First-principles data

RPBE//r2SCAN+rVV10 run on W(110) clean surface, reaction F* + SiMe3* → SiMe3F (ligand's removal by a reducing agent's fragment; following SiMe3F → SiMe3* + F*; the grafted Si is bonded to three W of the surface), 1.13 nm² simulation cell (remark: not checked against measurements; a higher saddle may lie on the way; other bonds change too) finished: overall activation energy, largest rise from any state to a later one, with desorption included = 0.79 eV
r2SCAN+rVV10 run on β-phase Si3N4(0001) at coverages of 6.0 NH2 nm⁻² and 6.0 NH nm⁻², reaction N-H* + SiBr4 → N-SiBr3* + HBr (first ligand exchange), computational cell spanning 1.50 nm^2 (remark: this method missed its lab check on barriers; includes a rearrangement after desorption) finished: overall activation energy (maximum energy increase from any state to any later state, including desorption) = 0.34 eV
rev-vdW-DF2//r2SCAN+rVV10 run on hydroxylated alpha-phase Al2O3(1-102) carrying 4.1 on-top OH and 4.1 bridging OH per nm², etch step *Al + *OH + HF(g) → *Al-F + H2O(g) (HF turning OH into H2O), lateral cell size: 1.22 nm² (remark: not checked against measurements; a better way to the gas may need less; no saddle was found) finished: overall activation energy (maximum energy rise from any state to any later state, desorption included) = 1.65 eV
HSE06-D3(BJ)//r2SCAN+rVV10 with a CCSD(T) cluster correction run on a-SiO2 (4.1 OH/nm²), reaction O-H* + SiH3(NiPr2) → O-SiH2(NiPr2)* + H2 (first ligand exchange), computational cell spanning 1.45 nm^2 (remark: r2SCAN+rVV10 missed its lab check on barriers; includes a rearrangement after desorption; one patch of a glass that a learned potential made) finished: overall activation energy (maximum energy increase from any state to any later state, including desorption) = 1.81 eV
rev-vdW-DF2 run on P penetration into TiSi(210) (Si/Ti termination), axes b < c < a, 1.0 P atoms/nm², from its most stable site on the surface to that up to 2.15 Å deep (remark: not checked against measurements; a lower route may have been missed; the saddle leads to a state with a displaced host atom) finished: energy barrier for the entire pathway, neglecting zero-point vibrational energy = 2.86 eV, ΔZPE‡ = 0 eV, attempt frequency at 300 °C = 2.6e+12 s⁻¹
rev-vdW-DF2//r2SCAN+rVV10 run on LiF (100), ligand transfer F* + SiCl(CH3)3 → Cl* + SiF(CH3)3, which hands Cl to a top Li atom (originally bonded to 5 F), in-plane supercell area: 1.18 nm2 (remark: r2SCAN+rVV10 missed its lab check on barriers; the product has a lower form) finished: overall energy barrier, desorption included (largest energy rise from any state to any later state) = 1.74 eV
rev-vdW-DF2//r2SCAN+rVV10 run on Ru(10-10) with 4.4×10¹⁴ F/cm² on its terrace, etch step *RuO3 + *F → RuO3F(g) (the Ru is an adatom, and takes F from the terrace), in-plane supercell area: 0.92 nm2 (remark: not checked against measurements; its electronic state is in doubt; r2SCAN+rVV10's magnetism here may be an artefact; the open-shell product is less sure; the saddle may be that of another motion) finished: overall energy barrier, desorption included (largest energy rise from any state to any later state) = 6.39 eV
BEEF-vdW on rescaled rev-vdW-DF2 geometries run on O diffusion toward the surface at the Si-terminated (011) face of RhSi in the MnP-type structure, axis convention b < a < c, 5.1 O atoms per nm² (4 per cell), most weakly bound atom from the most stable site within the top 2.15 Å below the surface to the most stable surface site, other atoms of the layer left on the surface (remark: not checked against measurements; the saddle leads to a state with a displaced host atom) finished: energy barrier for the entire pathway, neglecting zero-point vibrational energy = 0.54 eV
RPBE//r2SCAN+rVV10 run on fluorinated monoclinic HfO2(-111), with 18.3 F per nm², ligand transfer F* + Zn(CH3)2 → CH3* + ZnF(CH3), which hands CH3 to a top Hf atom (originally bonded to 5 F and 3 O), 1.31 nm² cell (remark: r2SCAN+rVV10 missed its lab check on barriers; a lower path may exist; a more strongly bound state lies off this path; the starting site has a lower form; the surface is metastable, as it has a lower form) finished: overall energy barrier, desorption included (largest energy rise from any state to any later state) = 1.76 eV
RPBE//r2SCAN+rVV10 run on amorphous Si2N2O with 1.7 × 10¹⁴ NH2/cm², 3.4 × 10¹⁴ OH/cm² and 3.4 × 10¹⁴ NH/cm², etch step (*O)SiF3 + HCl(g) → *OH + SiClF3(g) (HCl breaking the last Si-O back bond; once the site has reacted with 2 HF; the site also has a dative bond to *NH2), the Si atom with initial neighbours F 1.64 Å, F 1.64 Å, F 1.67 Å, N 1.75 Å, O 1.77 Å, cleaving its 1.77 Å bond, 1.18 nm² slab cell (remark: r2SCAN+rVV10 missed its lab check on barriers; a higher saddle may lie on the way; a proton is already shared or passed in the adsorbed state; includes a rearrangement after desorption; its edge-sharing tetrahedra may be unusually reactive; one patch of a glass that a learned potential made; one site of one small amorphous model; other bonds change too; the reference surface relaxed to a lower form; the surface is metastable, as it has a lower form) finished: overall activation energy (maximum energy rise from any state to any later state, desorption included) = 2.96 eV
RPBE on rescaled rev-vdW-DF2 geometries run on diffusion of B toward the bulk at the stepped Ir(211) surface, 1.4 B/nm², most stable site at depth ≤ 2.15 Å → most stable site at 2.15–4.3 Å depth (remark: not checked against measurements) finished: energy barrier for the entire pathway, neglecting zero-point vibrational energy = 2.27 eV
RPBE on rescaled rev-vdW-DF2 geometries run on P penetration into Ti5Si3(0001) (Si/Ti termination), 2.1 P/nm², most stable site at depth ≤ 2.15 Å → most stable site at 2.15–4.3 Å depth (remark: not checked against measurements) finished: energy barrier for the entire pathway, neglecting zero-point vibrational energy = 3.42 eV
HSE06-D3(BJ)//r2SCAN+rVV10 run on β-ZrF4(100) decorated with a single ZrF4 unit, ligand transfer F* + AlCl(CH3)2 → Cl* + AlF(CH3)2, which hands Cl to the added Zr atom (originally bonded to 6 F; already with 1 Cl in place of as many F), in-plane supercell area: 1.54 nm2 (remark: r2SCAN+rVV10 missed its lab check on barriers; a lower path may exist; a more strongly bound state lies off this path) finished: overall energy barrier, desorption included (largest energy rise from any state to any later state) = 1.82 eV
HSE06-D3(BJ)//r2SCAN+rVV10 run on adsorbate-free anatase TiO2(001), etch step (*Cl)2(*O)TiCl2 → the surface without it + TiCl4(g) (TiCl4 leaving; once the site has reacted with 4 HCl), in-plane supercell area: 1.28 nm2 (remark: not checked against measurements; it's only for a move to another site; other bonds change too; the saddle may be that of another motion; the surface is metastable, as it has a lower form) finished: overall energy barrier, desorption included (largest energy rise from any state to any later state) = 2.31 eV
r2SCAN+rVV10 on rescaled rev-vdW-DF2 geometries run on inward hopping of F at the Si termination of IrSi(011), axes b < a < c, 1.3 F atoms/nm², from its most stable site up to 2.15 Å deep to that 2.15 to 4.3 Å deep (remark: not checked against measurements; a host atom moved far off its site; a whole plane shifted sideways, so it may depend on the slab's size) finished: energy barrier for the entire pathway, neglecting zero-point vibrational energy = 1.07 eV
BEEF-vdW on rescaled rev-vdW-DF2 geometries run on inward diffusion of B at the Mo/Si-terminated tetragonal MoSi2(110) surface, 1.9 B atoms/nm², from its most stable site up to 2.15 Å deep to that 2.15 to 4.3 Å deep (remark: not checked against measurements; metastable, as a structure with a displaced host atom lies lower; the saddle leads to a state with a displaced host atom) finished: energy barrier for the entire pathway, neglecting zero-point vibrational energy = 1.91 eV
rev-vdW-DF2//r2SCAN+rVV10 run on a-Ta2O5 with 4.7 OH/nm², reaction O-H* + Ta(NtBu)(NEt2)3 → O-Ta(NtBu)(NEt2)2* + HNEt2 (first ligand exchange), 1.27 nm² simulation cell (remark: r2SCAN+rVV10 missed its lab check on barriers; no saddle was found; one patch of a glass that a learned potential made; the barrier from the intact adsorbed state is unknown) finished: overall activation energy, largest rise from any state to a later one, with desorption included = 0.64 eV
RPBE on rescaled rev-vdW-DF2 geometries run on diffusion of subsurface H toward the Al/Ru-terminated RuAl(110) surface, absorbed H (up to 2.15 Å deep) to adsorbed, each in its lowest-energy site, 1.3 atoms/nm² (remark: not checked against measurements) finished: energy barrier for the entire pathway, neglecting zero-point vibrational energy = 0.00 eV
HSE06-D3(BJ)//r2SCAN+rVV10 run on LaF3 (0001), ligand transfer F* + BBr3 → Br* + BFBr2, which hands Br to a top La atom (originally bonded to 9 F), in-plane supercell area: 1.33 nm2 (remark: r2SCAN+rVV10 missed its lab check on barriers; a lower path may exist; a more strongly bound state lies off this path) finished: overall energy barrier, desorption included (largest energy rise from any state to any later state) = 1.38 eV
RPBE//r2SCAN+rVV10 run on H-terminated Si(001)-(2×1) under −1.5% in-plane strain, reaction H* + H* → H2(g) (recombinative desorption; both atoms leave one Si atom) with both atoms from the first of two neighbouring top atoms that aren't dimerised (SiH-H and SiH-H), 2.29 nm² simulation cell (remark: r2SCAN+rVV10 missed its lab check on barriers; a higher saddle may lie on the way; includes a rearrangement after desorption) finished: overall activation energy, largest rise from any state to a later one, with desorption included = 1.79 eV
rev-vdW-DF2 run on outward migration of atomic hydrogen at the silicon-terminated (021) surface of ZrSi2, axes c < a < b, 9.8×10¹⁴ H atoms/cm² adlayer (6 per cell), weakest-bound atom, others on the surface, most stable site 2.58–5.16 Å deep → most stable site ≤ 2.58 Å deep (remark: not checked against measurements) finished: energy barrier for the entire pathway, neglecting zero-point vibrational energy = 0.27 eV, ΔZPE‡ = -0.05 eV, attempt frequency at 300 °C = 8.6e+12 s⁻¹
RPBE on rescaled rev-vdW-DF2 geometries run on outward diffusion of H at the ferromagnetic Co(0001) surface, H coverage 14.7 atoms/nm² (7 per cell), most weakly bound atom moving from its most stable subsurface site (depth ≤ 2.15 Å) to its most stable surface site, the rest staying adsorbed (remark: not checked against measurements; the saddle leads to a state with another adatom moved) finished: energy barrier for the entire pathway, neglecting zero-point vibrational energy = 0.18 eV
r2SCAN+rVV10 run on amorphous HfF4 (a-HfF4), ligand transfer F* + Al(CH3)3 → CH3* + AlF(CH3)2, which hands CH3 to a top Hf atom (originally bonded to 6 F), in-plane supercell area: 1.39 nm2 (remark: this method missed its lab check on barriers; a higher saddle may lie on the way; a lower path may exist; a more strongly bound state lies off this path; one site of one small amorphous model) finished: overall energy barrier, desorption included (largest energy rise from any state to any later state) = 1.85 eV